DFT results

UOCl2 (space group Pbam) by r2SCAN+U => mean Bader charge (U) 2.58 e, mean Bader charge (O) -1.24 e, mean Bader charge (Cl) -0.67 e
La$_3$Ni$_2$As$_2$N$_3$ (space group I4/mmm, #139) by DFT-r2SCAN => mean Bader charge (La) 1.76 e, mean Bader charge (Ni) -0.02 e, mean Bader charge (As) -0.05 e, mean Bader charge (N) -1.71 e
KBaYSi$_2$O$_7$ (space group P2$_1$/c, #14) by DFT-r2SCAN => mean Bader charge (K) 0.86 e, mean Bader charge (Ba) 1.63 e, mean Bader charge (Y) 2.30 e, mean Bader charge (Si) 3.30 e, mean Bader charge (O) -1.63 e
MnAlGeO$_5$ (space group Pnnm, #58) by r2SCAN+U => mean Bader charge (Mn) 1.86 e, mean Bader charge (Al) 2.59 e, mean Bader charge (Ge) 2.52 e, mean Bader charge (O) -1.39 e
Mg$_3$Ga$_{13}$ (space group Amm2, #38) by DFT-r2SCAN => mean Bader charge (Mg) 1.55 e, mean Bader charge (Ga) -0.36 e
PbPdPaSe$_3$ (space group P2$_1$/m, #11) by r2SCAN+rVV10 => mean Bader charge (Pb) 0.88 e, mean Bader charge (Pd) -0.19 e, mean Bader charge (Pa) 2.04 e, mean Bader charge (Se) -0.91 e
Cs$_3$Ga$_2$F$_9$ (space group P6$_3$/mmc, #194) by DFT-r2SCAN => mean Bader charge (Cs) 0.94 e, mean Bader charge (Ga) 2.16 e, mean Bader charge (F) -0.79 e
LiNiZnGa (space group F-43m) by DFT-r2SCAN => mean Bader charge (Li) 0.84 e, mean Bader charge (Ni) -0.63 e, mean Bader charge (Zn) -0.04 e, mean Bader charge (Ga) -0.16 e